First-principles data

DFT-PBEsol run on Ru4GeC3 (R3m) finished: D(E) averaged from about 0.2 eV below to about 0.2 eV above EF = 0.634 states/eV per atom